First-principles data

According to r2SCAN+rVV10, the band of the Y-O stretch of OH bonded to Y (one mode per cell) at the reacting site before the step Y-O-H* + HfCl4 → Y-O-HfCl3* + HCl (earlier: YCp3 binds at O-H and loses Cp as CpH, then H2O replaces the grafted group's Cp with OH, releasing CpH (twice)) on α-cristobalite SiO<sub>2</sub>(101) with a single-silanol density of 4.9 nm⁻² (1.6 nm² surface cell) (remark: such values missed their lab check in r2SCAN+rVV10; one OH had gained or lost an atom beforehand, which the equation doesn't show; noisy force constants; less sure, as it couples to atoms that were held) has a harmonic wavenumber of 605 cm-1 and a harmonic wavenumber with D in place of H of 584 cm-1.